DFT results

| compound | symmetry | method | result |
|---|---|---|---|
| ReO3-type tungstia | - | DFT-PBEsol | frequency of the lowest Γ-point optical mode (negative values denote imaginary frequencies) -249.3 1/cm |
| CuGa₅O₈ | F4̄3m, no. 216 | PBEsol+D3(BJ) | formation energy -1.78 eV/atom |